| formula | case | theory | remark | minimum energy thermochemically required for the reaction at 0 K [eV] |
|---|---|---|---|---|
| gas-phase dissociative electron attachment e⁻ + Ta(O)H(OiPr)2 → TaH(OiPr)2⁻ + O | - | B2GP-PLYP-D3(BJ)//ωB97X-D3(BJ) | not checked against measurements; spin-contaminated | 8.51 |
| F⁻ production by DEA to gas-phase CFI2 with CI2 as the neutral fragment | - | B2GP-PLYP-D3(BJ)//ωB97X-D3(BJ) | not checked against measurements | 0.93 |
| the gas-phase dissociative ionization e⁻ + PMe2(NHMe) → PMe(NHMe)⁺ + CH3 + 2 e⁻ | - | CCSD(T)//ωB97X-D3(BJ) | not checked against measurements | 9.33 |
| dissociative electron ionisation of an isolated RuOCl4 molecule giving neutral RuOCl3, Cl⁺ and 2 outgoing electrons | - | r2SCAN-D4//ωB97X-D3(BJ) | not checked against measurements | 14.77 |
| e + Zr(O)H2 → O + ZrH2+ + 2e (dissociative ionization, gas phase) | - | PBE0-D3(BJ)//ωB97X-D3(BJ) | not checked against measurements | 14.71 |
| gas-phase dissociative ionization e⁻ + BCl2(OSiMe3) → BCl(OSiMe3) + Cl⁺ + 2 e⁻ | - | PBE0-D3(BJ)//ωB97X-D3(BJ) | not checked against measurements | 18.06 |
| gas-phase ion-pair formation e⁻ + TeH(NHMe) → TeH⁻ + NHMe⁺ (rearranged) + e⁻ | - | B2GP-PLYP-D3(BJ)//ωB97X-D3(BJ) | not checked against measurements | 5.88 |
| the gas-phase dissociative electron attachment e⁻ + SnCl3(O2CH) → SnCl2(O2CH) + Cl⁻ | - | PBE0-D3(BJ)//ωB97X-D3(BJ) | not checked against measurements | -0.11 |
| dissociative electron ionisation of an isolated ZrOF molecule giving neutral ZrO, F⁺ and 2 outgoing electrons | - | CCSD(T)//ωB97X-D3(BJ) | not checked against measurements; a ground state's spin is unsure | 23.58 |
| dissociative electron attachment to gas-phase ReO2Cl yielding ReO2⁻ + Cl | - | B2GP-PLYP-D3(BJ)//ωB97X-D3(BJ) | not checked against measurements | 2.49 |
| gas-phase dissociative electron attachment e⁻ + c-C4H2F6 → C4HF6 (SMILES FC1(F)[CH]C(F)(F)C1(F)F) + H⁻ | parent molecule: 1,1,2,2,3,3-hexafluorocyclobutane | PBE0-D3(BJ)//ωB97X-D3(BJ) | not checked against measurements | 3.67 |
| Br⁻ production by DEA to gas-phase C2H5Br with C2H5 as the neutral fragment | parent molecule: bromoethane | B2GP-PLYP-D3(BJ)//ωB97X-D3(BJ) | not checked against measurements | -0.36 |
| gas-phase dissociative ionization e⁻ + Zr(allyl)Cl3 → ZrCl3⁺ + allyl + 2 e⁻ | - | B2GP-PLYP-D3(BJ)//ωB97X-D3(BJ) | not checked against measurements | 10.68 |
| gas-phase dissociative electron attachment e⁻ + SiF2(SMe) → SiF(SMe) + F⁻ | - | r2SCAN-D4//ωB97X-D3(BJ) | not checked against measurements | 1.57 |
| gas-phase dissociative electron attachment e⁻ + Se(OH)(OEt) → Se(OEt) + OH⁻ | - | PBE0-D3(BJ)//ωB97X-D3(BJ) | not checked against measurements | 1.21 |
| the gas-phase ion-pair formation e⁻ + ZrF3(NH2) → ZrF2(NH2)⁺ + F⁻ + e⁻ | - | CCSD(T)//ωB97X-D3(BJ) | not checked against measurements | 10.45 |